Calculated properties

gas-phase dissociation Hf(allyl)(NMe2)3 → Hf(NMe2)3 + allyl / ωB97M-V//ωB97X-D3(BJ) (remark: not checked against measurements) / BDE(0 K) 3.07 eV
Ge(110) with a monolayer of H (one on each outermost Ge atom), etch step (*Ge)(*GeH)2GeBr + HBr(g) → (*GeH)2GeBr2 + *GeH (HBr breaking the Ge-Ge back bond), in-plane cell area of 1.36 nm² / rev-vdW-DF2//r2SCAN+rVV10 (remark: not checked against measurements) / E_ads = E(surface + reactant) − E(surface) − E(reactant) -0.23 eV / E(product) − E(separated reactants) -0.26 eV
carbon (Fd-3m), complex of magnesium on a lattice site and hydrogen in an interstitial position, charge +1, spin 1, about C3v symmetry, nucleus: C with 4 C at 1.52 to 1.55 Å, 2.28 Å from the atom with the most spin, mean of 6 alike / HSE06 / ¹³C hyperfine tensor eigenvalue with the smallest absolute value 10.6 MHz / principal ¹³C hyperfine coupling constant of intermediate magnitude 10.7 MHz / largest-magnitude principal value of the ¹³C hyperfine tensor 18.9 MHz / core polarisation term of the ¹³C isotropic HFCC -2.63 MHz
the reaction O3* → O2* + O* on Rh(211) precovered with 1.7 (Cp) per nm², 1.78 nm² cell / harmonic transition-state theory on r2SCAN+rVV10//rev-vdW-DF2 (remark: the same calculation in rev-vdW-DF2 missed its lab check on clean surfaces' barriers; the search may have missed a lower arrangement of the layer; no saddle was found on the path; the slab's lower magnetic state isn't used) / base-10 logarithm of the reaction probability per incident gas molecule at 300 °C, if not blocked by the layer 0.0
the gas-phase dissociative ionization e⁻ + NbO(OH)(OiPr)2 → NbO(OiPr)2 + OH⁺ + 2 e⁻ / B2GP-PLYP-D3(BJ)//ωB97X-D3(BJ) (remark: not checked against measurements) / 0 K thermochemical threshold energy 18.09 eV
nickel monosilicide (Pnma), bromine interstitial migration, Br sitting on an Si site, Si displaced, lowest-diffusivity direction, parallel to [001] / RPBE + harmonic transition-state theory on rescaled r2SCAN geometries and vibrations (remark: not checked against measurements; the small cell strains the interstitial, raising its energy; the small cell strains the saddle, raising its energy; one saddle of the network is mostly a move of host atoms, with an assumed prefactor; most of the impurity would be trapped at vacancies, so a measured diffusivity would be lower; reaching this path from the most stable site may cost more) / log₁₀[D(100 °C)/(m² s⁻¹)] -34.5 / log₁₀[D(400 °C)/(m² s⁻¹)] -22.2 / log₁₀[D(800 °C)/(m² s⁻¹)] -16.6 / Arrhenius activation energy E_a of diffusion at 400 °C 2.02 eV / log10 of the diffusion pre-exponential factor D_0 (m²/s) at 400 °C -7.0
one CH4 molecule on free-standing monolayer h-BN with a 16-atom hole (four rings, fused as in pyrene) whose 10 rim atoms each carry one H, the relaxed defect's two sides differ, and one is called the upper / r2SCAN+rVV10 (remark: the top lies outside the opening, and another way may avoid it) / change in zero-point energy on going from the free gas to the transition state for passing through 0.018 eV
bixbyite In2O3 (Ia-3), interstitial F next to interstitial H, net spin 1 μB at charge +1 and 0 μB at charge 0 / HISS / configuration-coordinate difference ΔQ between the q = +1 and q = 0 equilibrium geometries 3.42 amu^½ Å / largest atom displacement on changing charge state, +1/0 0.20 angstrom
Nb grain-boundary diffusion in fcc Ir along the Σ5 (210)[001] symmetric tilt boundary / RPBE (remark: the same calculation in r2SCAN missed its lab check; may depend on the cell's width) / total activation energy for diffusion along [1-20] 2.86 eV / activation energy in the easiest direction minus the bulk value -1.33 eV / Q_gb,min − Q_bulk + E_seg -1.51 eV
wz-GaN:Be,Hf with 16.7% Be and 16.7% Hf as percentages of all cation sites, fully relaxed Ga32Be8Hf8N48 supercell, one special quasi-random structure / LDA (remark: the same calculation in r2SCAN+rVV10 missed its lab check) / ordinary component of the high-frequency dielectric tensor, E ⊥ c 6.15 / ion-clamped dielectric constant parallel to c 6.36
adsorbed In monomer on ML 1T-SnS2 / transition-state theory on HSE06//r2SCAN+rVV10 with r2SCAN+rVV10's prefactor (remark: the same calculation in r2SCAN+rVV10 missed its lab check on barriers; the program warned about an electronic state; may depend on the cell and k-mesh) / Γ_hop per path in the easiest direction at 25 °C 2e+10 s⁻¹ / Γ_hop per path in the easiest direction at 100 °C 4.6e+10 s⁻¹
bare GaAs(111)A(2×2) slab, reaction InCl(g) → InCl* (adsorption of a growth species), surface supercell of 1.66 nm² / rev-vdW-DF2//r2SCAN+rVV10 (remark: not checked against measurements) / adsorption energy (negative values indicate binding) -0.50 eV
B-tantalum pentoxide, cobalt in an interstitial position / r2SCAN (remark: this charge state isn't settled) / Q_Bader(Co), q = +5 1.74 e / Q_Bader(Co), q = +4 1.67 e / Q_Bader(Co), q = +3 1.49 e / Q_Bader(Co), q = +2 1.37 e / Q_Bader(Co), q = +1 1.03 e / Q_Bader(Co), q = -1 0.40 e
a-InZnO (In:Zn = 5:1), O atom (bonded to 3 In and 1 Zn; 2.90 Å from the defect) at an O vacancy holding one H (charge +1; as H on metal; the missing O was bonded to 4 In; nearest metals In at 2.0 Å, In at 2.3 Å, In at 2.5 Å, In at 2.9 Å and Zn at 3.4 Å) / r2SCAN (remark: not checked against measurements; a learned potential made the glass; without the cell's charged background, about 0.2 eV higher per unit of positive charge; with the core hole its sign may differ) / initial-state chemical shift of the O 1s binding energy from its mean in the defect-free film 0.04 eV / O 1s binding energy shift in the initial-state approximation, relative to the same atom without the defect 0.16 eV
dimolybdenum carbide (Pbcn), fluorine interstitial migration, along [001], where transport is fastest, 1 bar F2 atmosphere, treated as an ideal dilute solution without compound formation / RPBE + harmonic transition-state theory on rescaled r2SCAN geometries and vibrations (remark: not checked against measurements) / log10 permeability in atoms/(m·s) at 100 °C -1.9 / log10 permeability in atoms/(m·s) at 400 °C 6.8 / log10 permeability in atoms/(m·s) at 800 °C 10.9
hafnon (hafnium silicate), complex of a substitutional boron impurity at the silicon site and a substitutional fluorine impurity at the oxygen site, charge -1, spin 1/2, about Cs symmetry, nucleus: Si with 4 O at 1.65 to 1.70 Å, 2.55 Å from the atom with the most spin / HSE06 (remark: this charge is never the stable one; the isotropic part lacks core polarization) / isotropic hyperfine interaction with the ²⁹Si nucleus -125 MHz / ²⁹Si anisotropic hyperfine parameter b (with A∥ = a + 2b) -16.1 MHz
baddeleyite (zirconia), substitutional cobalt impurity at the zirconium site, charge +2, spin 5/2, about C1 symmetry, nucleus: O with 1 Co at 2.08 Å and 3 Zr at 2.11 to 2.23 Å, 2.08 Å from the atom with the most spin / DD-PBE0 on HSE06 geometries (remark: a lower, rearranged state exists; the ground state is unsure) / ¹⁷O A_iso -12.5 MHz / anisotropic part b of the ¹⁷O hyperfine interaction (A∥ = a_iso + 2b) -3.64 MHz / ¹⁷O quadrupolar coupling constant C_Q -2.20 MHz / integrated spin magnetization in the atom's Voronoi volume 0.106 electrons
indium-doped diamond (Fd-3m, 1.56% of C sites substituted, 2.8×10²¹ cm⁻³), periodic dopants in charge state q = 0, undoped lattice parameters from r2SCAN, w/o SOC / r2SCAN (remark: not checked against measurements; the valence band edge is ill-defined) / calculated second-lowest majority-spin impurity band in the forbidden gap, mean energy relative to the valence band edge 0.67 eV / calculated lowest energy of the second-lowest majority-spin impurity band in the forbidden gap, measured from the valence-band maximum 0.49 eV / calculated upper band edge of the second-lowest majority-spin defect band in the gap, relative to the valence band top 0.99 eV / filling of the second-lowest majority-spin impurity band in the gap 99 % / In weight of the second-lowest majority-spin in-gap impurity band 24 % / fraction of the second-lowest majority-spin in-gap impurity band localized on the neighbors of In 34 %
monoclinic hafnium oxide (P21/c), complex of a substitutional aluminum impurity at the hafnium site and an oxygen monovacancy, at the O site with 3 Hf neighbors (average distance 2.08 Å), spin moment 1 μB in the 0 charge state and 0 μB in the -1 charge state, with the -1 charge state in a metastable structure / r2SCAN (remark: such energies were too low in their lab check) / optical ionization energy (vertical) for electron detrapping from charge -1 1.52 eV
cluster of 2 rhenium atoms on the otherwise adsorbate-free (110) face of rutile TiO2, lowest-energy flat-lying configuration / r2SCAN+rVV10 (remark: depends on the slab's thickness) / shortest Re-Re internuclear distance in the cluster 2.33 angstrom / shortest distance to a surface O atom 1.95 angstrom / net Bader charge of the cluster 1.11 e / sum of the Hirshfeld spin moments of the cluster atoms 0.0 μ_B / cluster adhesion energy referenced to the unrelaxed gas-phase cluster in its supported shape (positive means bound) 6.17 eV
beta-gallium oxide, complex of a substitutional iron impurity at the gallium site and a substitutional germanium impurity at the gallium site, charge +1, spin 5/2, on the Ga site with 4 O at a mean 1.84 Å and the Ga site with 6 O at a mean 2.00 Å, about C1 symmetry, nucleus: O with 2 Ga at 1.84 to 1.95 Å and 1 Fe at 1.93 Å, 1.93 Å from the atom with the most spin / HSE06 / ¹⁷O A-tensor eigenvalue of smallest magnitude -9.61 MHz / intermediate-magnitude principal value of the ¹⁷O hyperfine tensor -12.8 MHz / ¹⁷O HFC principal value A_ii (greatest in magnitude) -19.3 MHz / core correction A_1c to the ¹⁷O Fermi-contact hyperfine coupling 4.13 MHz
an extra Ge atom in amorphous Ti35Al15N50, relaxed from the largest voids, mean over sites / RPBE on r2SCAN geometries (remark: not checked against measurements; a learned potential made the glass) / dissolution energy relative to bulk Ge 1.49 eV
InAlP2 (P-4m2) with a substitutional Mg concentration of 6.8×10²⁰/cm³ (6.25% of Al lattice sites), long-range-ordered alloy, regularly spaced neutral dopants, constrained to the pristine r2SCAN cell, no SO coupling / LAK on r2SCAN geometries (remark: not checked against measurements) / zone-folding-corrected Fermi velocity ratio v_F(doped)/v_F(undoped band) 0.97 / spectral weight of the band crossing E_F after unfolding 92 % / fraction of the band's weight on magnesium at the Fermi surface 0.5 % / fraction of the band on the replaced host atom prior to doping, at the Fermi surface 0.4 %
CHCHCC* fragmentation step giving CHCC* + CH* on a Ti5Si3(0001) slab with an Si/Ti mixed termination / harmonic transition-state theory on optB88-vdW//rev-vdW-DF2 (remark: the same calculation in rev-vdW-DF2 missed its lab check on barriers; the program warned about an electronic state; a much lower path may exist) / log10 of the forward rate constant in s⁻¹ at 200 °C -3.9 / log10 of the forward rate constant in s⁻¹ at 300 °C -0.9 / log10 of the forward rate constant in s⁻¹ at 400 °C 1.2 / common logarithm of the rate constant of the back reaction in s⁻¹ per site, at 300 °C and unit coverages -8.4